When the gas-phase dissociation Pd(acac)⁻ → Pd + acac⁻ (acac: acetylacetonato) is calculated with ωB97M-V//ωB97X-D3(BJ) (remark: not checked against measurements), the energy change on dissociation at 0 K is 0.50 eV.

We ran ωB97M-V//ωB97X-D3(BJ) on the gas-phase dissociation SO(OH)2⁻ (in loosely held pieces) → SO(OH) + OH⁻ (parent molecule: sulfurous acid) (remark: not checked against measurements) and found that its energy change on dissociation at 0 K is 3.30 eV.

When the gas-phase dissociation [(AlH3)2]⁻ (rearranged) → AlH3⁻ + AlH3 is calculated with ωB97M-V//ωB97X-D3(BJ) (remark: not checked against measurements), the energy change on dissociation at 0 K is 1.47 eV.

We ran ωB97M-V//ωB97X-D3(BJ) on the gas-phase dissociation WOS⁻ → WO⁻ + S (remark: not checked against measurements) and found that its energy change on dissociation at 0 K is 5.99 eV.